First-principles data

Q: What does PET-OMat-S (machine-learned potential) give for spinel CuV2S4 (at p = 6 GPa)?
A: The cell volume per atom is 16 Å3/atom.

Task: estimate the LDA result for the cadmium manganese selenide CdMn5Se6 (No. 12) (remark: not the ground state).
Answer: calculated E_gap 0.0 eV

Task: estimate the PBE result for AlSc2In2N5 (R3m).
Answer: density ρ 5.997 g cm⁻³, average nearest-neighbor distance 2.231 angstrom, cell parameter a 3.206 angstrom, unit cell dimension c 38.87 angstrom and mean bond length between the Al site and its 6 nearest neighbours 2.161 angstrom

Q: What does PBEsol give for Pb2GeSTe2 (No. 156)?
A: The electron effective mass m* is 0.13 m_0.

Q: What does PBE+D3(BJ) give for Re2S3Te (No. 156)?
A: The cell volume per atom is 19 Å3/atom.

Task: estimate the PBEsol result for the barium tin lead oxide BaSnPb2O6 (No. 123).
Answer: density ρ 8.242 g cm⁻³, average nearest-neighbor distance 2.299 angstrom, cell parameter a 4.260 angstrom, unit cell dimension c 8.508 angstrom and mean bond length between the Pb site and its 6 nearest neighbours 2.129 angstrom

Q: What does PBEsol give for TaSbO5 (No. 107) (at p = 5 GPa)?
A: The cell parameter a is 5.277 angstrom, the unit cell dimension c is 8.974 angstrom, the density ρ is 5.087 g cm⁻³, the average nearest-neighbor distance is 1.881 angstrom, the shortest bond length from Ta to its first coordination sphere is 1.829 angstrom and the distance from tantalum to the furthest atom in its first coordination sphere is 1.906 angstrom.

Task: estimate the PBEsol result for Ga3PAs2 (No. 156).
Answer: polycrystalline shear wave velocity 3.058 km s⁻¹ and θ_D from elastic constants 361.6 K

Task: estimate the PBE result for W2HfSnTe8 (C2/m).
Answer: density of states N(E) averaged over approximately E_F ± 0.4 eV 0.534 states/eV per atom

Task: estimate the PBEsol result for the titanium iron germanide TiFe6Ge6 (No. 191).
Answer: total magnetic moment per atom 0.8 μB per atom

Q: What does PBE give for the indium gallium aluminum antimonide InGaAlSb3 (No. 156)?
A: The heat of formation is -0.1 eV/atom.

Q: What does MACE-MPA-0 (machine-learned potential) give for the lithium tantalum niobium oxide Li2TaNbO6 (No. 148) (ε_biax = +2.4% in the (0001) plane)?
A: The strain energy is 9.389 meV atom⁻¹ and the average of the two in-plane principal stresses (tension taken as positive) is 5.469 GPa.